DFT results

r2SCAN run on monoclinic Na2ZnSiS4 (No. 7) finished: avg. NN distance at the Na site (4 neighbors) = 2.772 Å
r2SCAN run on NaHg2InS4 (Cm) finished: avg. NN distance at the Na site (4 neighbors) = 2.649 Å
PBEsol run on monoclinic BaNaNiF6 (No. 5) finished: avg. NN distance at the Na site (4 neighbors) = 2.244 Å
r2SCAN run on monoclinic KNaZnO2 (No. 12) finished: avg. NN distance at the Na site (4 neighbors) = 2.248 Å
r2SCAN run on monoclinic NaZr3O6 (No. 8) finished: avg. NN distance at the Na site (4 neighbors) = 2.283 Å
PBEsol run on monoclinic Na2Al2SeS3 (No. 5) finished: avg. NN distance at the Na site (4 neighbors) = 2.806 Å